Mg2PtHg (space group P63/mmc) | DFT-PBEsol | E$_{form}$ -0.42 eV/atom
AlIn5As6 (space group Cm), +1% uniaxial strain along [010] | DFT-PBEsol | unit-cell parameter a 7.327 Å | length of lattice vector b 12.87 Å | unit cell dimension c 7.335 Å | crystallographic density D$_x$ 5.338 g/cm³ | average nearest-neighbor distance ⟨d$_{NN}$⟩ 2.560 Å | shortest bond length from In to its first coordination sphere 2.611 Å
Na$_8$InHg$_3$Pb$_4$ (space group #187) | DFT-PBE | V/N 30.5 Å^3/atom
Li$_2$Cu$_2$TeO$_6$ (space group #12) | DFT-PBEsol | V/N 10.8 Å^3/atom
WMo$_3$S$_6$Se$_2$ (space group #8) | PET-OMat-S+D3(BJ) (machine-learned potential) | lowest optical-branch frequency at the BZ center (negative for an imaginary mode) 25.65 cm-1
Sr$_4$As$_2$O (space group #139) | DFT-PBE | Voigt–Reuss–Hill shear modulus 32.12 GPa | VRH Young's modulus 78.38 GPa | c$_{11}$ 102.2 GPa | c$_{12}$ 17.17 GPa | c$_{13}$ 23.48 GPa
MoReSe$_4$ (space group #187), on the lattice of MoReS4 | SCAN | density of states within about 0.2 eV of the Fermi energy 0.406 states/eV per atom
cubic LaAlO$_3$ (space group #221), +2.25% biaxial strain in the (001) plane | BLYP+D4 | E$_{strain}$ 11.80 meV/atom | half-trace of the in-plane stress tensor (compression negative) 7.362 GPa
Cs$_2$LiVS$_4$ (space group #70), +1.2% uniaxial strain along [010] | GLLB-SC | calculated energy band gap 2.76 eV
Co$_2$InSn (space group #4), at 4 GPa | DFT-PBE | V/N 15.5 Å^3/atom
Al$_3$P$_2$N (space group #36) | SCAN (remark: doubtful: it includes the strain energy of another functional's geometry) | E$_{form}$ -0.95 eV/atom
B2 ScCd | DFT (r2SCAN) | bulk modulus B$_0$ 73 GPa